Calculated properties

compound & system & theory & remark & result \\
\hline
In-Ga-Zn oxide (amorphous, 10:1:1 metal atomic ratio) & O atom (bonded to 2 In and 1 Ga; 3.43 Å from the defect) at interstitial H (charge -1; as a hydroxyl; nearest metals In at 2.5 Å, In at 2.6 Å, In at 2.7 Å, In at 2.7 Å and In at 3.0 Å) & HSE06 on r2SCAN geometries & such values missed their lab check; a learned potential made the glass; it may ionize in a larger cell; metals trap two of the electrons, and in HSE06 such forms are almost never as stable as charge +1; includes a lasting rearrangement of the glass & quadrupole coupling C_Q of ¹⁷O -5.26 MHz \\
F at an O vacancy near the interface of amorphous Al₂O₃ with SnO(001) & 2.7 Å from interface 1 on the SnO side & HISS & one site in one model; includes a wider rearrangement of the stack; a lower state of another sort isn't counted; not checked against measurements & passivation reaction energy (negative if exothermic) exchanging atoms with F2 molecules (Fermi level at mid-gap of SnO) -2.58 eV; passivation reaction energy (negative if exothermic) from HF, releasing 1/2 H2 (Fermi level at mid-gap of SnO) 0.46 eV \\